Simulation summary

According to transition-state theory on r2SCAN+rVV10 (no better than guessing on published processes), the initial uptake of MoCl5 after the inhibitor pentanenitrile (100 Pa; a layer with a one-molecule gap in each cell wherever it stays) on bare Mo(110) as against amorphous SiO2 with 4.1 × 10¹⁴ OH/cm² (precursor supplied at 10 Pa) (remark: this method missed its lab check on sticking probabilities; first steps on ideal surfaces, not a film's selectivity; one patch of a glass that a learned potential made; the slab has a lower form; this approach missed its lab check on selectivity; uptake on Mo(110) may be too high; uptake on SiO2 may be too low) has an orders of magnitude by which uptake on Mo(110) is faster than on SiO2 at 250 °C of 1.0, an orders of magnitude by which uptake on Mo(110) is faster than on SiO2 at 400 °C of 1.8 and an orders of magnitude by which uptake on Mo(110) is faster than on SiO2 at 550 °C of 2.2.